am-InGaZnO₄, Zn atom (neighbours O at 1.98, 2.12, 2.14 and 2.20 Å; H at 1.64 Å; nearest metal Zn at 2.69 Å; 1.64 Å from the defect) at an O vacancy holding one H (charge -1; as H on metal; the missing O was bonded to 1 In, 1 Ga and 2 Zn; nearest metals Zn at 1.9 Å, Zn at 2.1 Å, In at 2.7 Å, Ga at 2.7 Å and Zn at 3.1 Å) by HSE06 on r2SCAN geometries (remark: such values missed their lab check; a learned potential made the glass; metals trap two of the electrons, and in HSE06 such forms are almost never as stable as charge +1) → ⁶⁷Zn quadrupolar coupling constant C_Q 25.9 MHz, electric-field-gradient (EFG) asymmetry η 0.25
amorphous In-Zn oxide (In:Zn = 1:2), Zn atom (bonded to 4 O at 1.92 to 2.02 Å), defect-free, quenched sample 1 by HSE06 on r2SCAN geometries (remark: such values missed their lab check; a learned potential made the glass) → ⁶⁷Zn quadrupolar coupling constant C_Q 29.7 MHz
amorphous 1:1:2 indium-gallium-zinc oxide, Zn atom (bonded to 4 O; 3.37 Å from the defect) at an O vacancy holding two H (charge +2; as one H on metal and a hydroxyl; the missing O was bonded to 2 In and 2 Zn; nearest metals Zn at 1.8 Å, In at 2.1 Å, In at 2.4 Å, Zn at 3.0 Å and Ga at 3.4 Å) by LAK on r2SCAN geometries (remark: such values missed their lab check; a learned potential made the glass) → ⁶⁷Zn quadrupolar coupling constant C_Q 20.1 MHz
amorphous In-Zn mixed oxide with a molar In-to-Zn ratio of 1:3, Zn atom (bonded to 5 O; 3.73 Å from the defect) at interstitial H (charge -1; as H on metal; nearest metals Zn at 1.7 Å, Zn at 1.7 Å, Zn at 2.6 Å, Zn at 2.6 Å and Zn at 2.7 Å) by LAK on r2SCAN geometries (remark: such values missed their lab check; a learned potential made the glass; usually not the lowest form at this charge) → ⁶⁷Zn quadrupolar coupling constant C_Q 9.1 MHz
amorphous Ga-Zn oxide (Ga:Zn = 1:2), Zn atom (bonded to 4 O at 1.92 to 2.05 Å) (the higher in coupling of 2 such), defect-free, quenched sample 2 by HSE06 on r2SCAN geometries (remark: such values missed their lab check; a learned potential made the glass) → ⁶⁷Zn quadrupolar coupling constant C_Q 9.1 MHz
amorphous 1:3:2 indium-gallium-zinc oxide, Zn atom (bonded to 4 O at 1.92 to 2.06 Å), defect-free, quenched sample 4 by HSE06 on r2SCAN geometries (remark: such values missed their lab check; a learned potential made the glass) → ⁶⁷Zn quadrupolar coupling constant C_Q 11.3 MHz
amorphous 1:3:6 indium-gallium-zinc oxide, Zn atom (bonded to 5 O; 3.32 Å from the defect) at interstitial H (charge -1; as H on metal; nearest metals Zn at 1.7 Å, Zn at 1.7 Å, Ga at 2.6 Å, Zn at 2.7 Å and Ga at 3.0 Å) by LAK on r2SCAN geometries (remark: such values missed their lab check; a learned potential made the glass; usually not the lowest form at this charge) → ⁶⁷Zn quadrupolar coupling constant C_Q -22.9 MHz